First-principles data

PBEsol on HSE06 geometries gives the v_C-O_C associate in 3C-SiC (3C polytype, charge +1, spin 1/2, about Cs symmetry, nucleus: C with 4 Si at 1.86 to 1.91 Å, 1.88 Å from the atom with the most spin, mean of 2 alike) an isotropic ¹³C hyperfine coupling a of 15.9 MHz, an axial ¹³C hyperfine coupling b (A∥ = a + 2b) of 1.87 MHz and a net spin on the atom (in its Voronoi cell) of 0.020 electrons.